Simulation summary

r2SCAN+rVV10 predicts that the reaction P-O + HBr → P-Br + H-O of one molecule with one P-O bond in PSG with a 1:8 P:Si atomic ratio (modeled as Si32P4O74) (at one 1.58 Å bond picked for a low transition state and for a low product, with the attacked P bonded to 4 O, and the leaving O to 1 P and 1 Si at an angle of 143° to the bond, before the molecule comes) (remark: the glass is a bond-switching model) has a net charge on the attacked P by Bader partitioning of 3.77 e and an atoms-in-molecules (AIM) net charge of the leaving oxygen of -1.61 e.